First-principles data

PET-OMat-S (machine-learned potential) gives TaWRu4Rh2 [P4/mmm] an atomic volume of 15 Å^3/atom. PBEsol gives C2Si3 [R3m] a D(E) averaged from about 0.2 eV below to about 0.2 eV above EF of 0.169 states/eV per atom. rVV10 predicts that MgWS4 [C2/c] has a CBM effective mass of 0.82 mₑ. r2SCAN gives Co2ZnSi2 [P4/mbm] a theoretical density of 6.951 g/cm^3, an avg. NN distance rNN of 2.384 Å, a cell length a of 6.682 Å, a unit-cell parameter c of 2.562 Å and an avg. NN distance at the Zn site (14 neighbors) of 2.728 Å.